First-principles data

When Na₂CdSi (sodium cadmium silicide) (space group F4̄3m, #216) is calculated with LDA (remark: doubtful), the density of states within about 0.2 eV of the Fermi energy is 0.082 states/eV per atom. We ran LDA on a (101̄0)-cut slab of FeSe (iron selenide) (approximately 10 Å thick, with Te on the outermost Se sites) and found that its density of states within about 0.2 eV of the Fermi energy is 1.223 states/eV per atom, its degree of spin polarisation around EF is -43.32 % and its maximum site-projected spin moment is 2.035 Bohr magnetons. We ran PBE on a (112̄0) slab of CdSnP₂ (cadmium tin phosphide) (space group R3m, #160) (6.3 Å thin film) (remark: doubtful) and found that its density of states within about 0.2 eV of the Fermi energy is 0.177 states/eV per atom. When the (010) surface of Pd2SiGe (space group Pmc21) (6.2 Å film) is calculated with r2SCAN (remark: doubtful), the density of states within about 0.2 eV of the Fermi energy is 0.320 states/eV per atom. When a (001) slab of Nb₂MoSi₆ (niobium molybdenum silicide) (space group C222, #21) (19.6 Å thin film) is calculated with optB86b-vdW, the density of states within about 0.2 eV of the Fermi energy is 0.493 states/eV per atom. We ran PBE on a (112̄0) slab of TiMoC (titanium molybdenum carbide) (space group P3m1, #156) (4.5 Å thin film) and found that its density of states within about 0.2 eV of the Fermi energy is 0.845 states/eV per atom. When the (110) surface of Ta2V (space group I4/mmm) (11.2 Å film) is calculated with PBE, the density of states within about 0.2 eV of the Fermi energy is 1.383 states/eV per atom. We ran vdW-DF on a (010) slab of La-Au compound LaAu (space group Cmcm, #63) (17.0 Å thin film) and found that its density of states within about 0.2 eV of the Fermi energy is 1.034 states/eV per atom.